Calculated properties

At the r²SCAN on r²SCAN+rVV10 geometries level, a Hf atom (in HfI3; bonded to 3 I, and to Si of the surface) of the adsorbed product of the step Si-H* + HfI4 → Si-HfI3* + HI on H–Si(100)(2×1) with one Si–H bond per dimer atom (θ = 0.85 nm⁻²) (remark: the product may have lower forms) shows a Bader charge of Hf (ground state) of 1.82 e.